First-principles data

BiGa3Se4Te2 (Cm, no. 8), in the BiSb3Se4Te2 lattice; r2SCAN+rVV10; lowest Γ-point phonon frequency excluding acoustic modes (imaginary reported as negative) 31.25 cm-1
AgCdCuSe4Si (I-4, no. 82), +3.6% strain along the [110] axis, no transverse cell relaxation; r2SCAN+D3(BJ); elastic strain energy 8.982 meV/atom; uniaxial tensile stress (negative in compression) 3.325 GPa
WMo2Pt (P42/mmc); PBEsol; atomic volume 15.3 Å³/atom
ordered MgS0.5Te0.5 (P3m1, no. 156), -2% [0001] uniaxial strain; HSE06; ⟨ε⊥⟩ 0.625 %